bare W(100), one impact of a neutral 8 eV He atom, incident along the normal, on a line that passes 0.81 Å from W at the top and 1.67 Å from W 1.5 Å below the top, slab at 0 K, depths below the host's highest atom, negative above it by r2SCAN molecular dynamics (remark: one trajectory, not a mean) → slab KE at t = 19.3 fs 0.28 eV, slab KE at t = 23.1 fs 0.29 eV, slab KE at t = 30.5 fs 0.28 eV, slab KE at t = 37.5 fs 0.24 eV, slab KE at t = 44.3 fs 0.19 eV, slab KE at t = 51.1 fs 0.14 eV